Calculated properties

Compound & Case & Functional & Remark & Lower limit of log_10[R_uptake(Ru(0001))/R_uptake(HfO2)] at 150 °C & Lower limit of log_10[R_uptake(Ru(0001))/R_uptake(HfO2)] at 250 °C & Lower limit of log_10[R_uptake(Ru(0001))/R_uptake(HfO2)] at 350 °C & Upper end of the range of log10(rate on Ru(0001) / rate on HfO2) for uptake at 150 °C & Upper end of the range of log10(rate on Ru(0001) / rate on HfO2) for uptake at 250 °C & Upper end of the range of log10(rate on Ru(0001) / rate on HfO2) for uptake at 350 °C \\
\hline
bare Ru(0001) versus amorphous HfO2 with 6.7 OH per nm² & initial uptake of HfCl4 after the inhibitor 3-hexyne (100 Pa; a layer with a one-molecule gap in each cell wherever it stays), precursor at 10 Pa & transition-state theory on optB88-vdW//r²SCAN+rVV10 (no better than guessing on published processes) & r2SCAN+rVV10 missed its lab check on sticking probabilities; first steps on ideal surfaces, not a film's selectivity; one patch of a glass that a learned potential made; the limits are for a further step that takes 1 s or no time; this approach missed its lab check on selectivity; uptake on HfO2 may be too high; uptake on Ru(0001) is rough & -6.6 & -8.6 & -9.9 & -3.1 & -3.2 & -3.2 \\